Calculated properties

In₄PAsSb₂ (Pm, #6) was studied in PBE+D3, where its volume equals 31.6 Å3/atom.
TaW (Cmmm) was studied in MACE-MPA-0 (machine-learned potential), where its volume equals 17.0 Å3/atom.
Within PET-OMat-S (machine-learned potential), Ta₂NbC₃ (P6̄2m, #189) is found to have a volume of 12.3 Å3/atom.
Ga₂Al₂AsP₃ (Fmm2, #42) was studied in PET-MAD-S 1.6 (machine-learned potential), where its volume equals 21.0 Å3/atom.